First-principles data

zinc-blende ZnSe, lead on the zinc site, chemical potentials referenced to the elemental phases | HSE06 (remark: not checked against measurements) | formation energy with Fermi level in mid gap: 2.15 eV | most stable charge with Fermi level in mid gap: 0.00 e | formation energy with Fermi level at valence band top (charge +2): 0.70 eV | formation energy with Fermi level at valence band top (charge +1): 1.17 eV | formation energy with Fermi level at valence band top (charge 0): 2.15 eV
galena (lead sulfide) (Fm-3m), interstitial argon atom, chemical potentials referenced to the elemental phases | HSE06 (remark: a lower state may be missing; not checked against measurements) | formation energy with Fermi level in mid gap: 3.42 eV | most stable charge with Fermi level in mid gap: 0.00 e | formation energy with Fermi level at valence band top (charge 0): 3.42 eV